Computed values

Crystal & Space group & Functional & Remark & Result \\
\hline
Rh$_8$Ni$_{12}$Mn$_3$B$_6$ & Fm$\bar{3}$m, #225 & r2SCAN & the magnetic order is undecided & net spin moment 0.57 μB per atom \\
CeRhBi & Pnma & PBE & - & enthalpy of formation -0.74 eV atom⁻¹ \\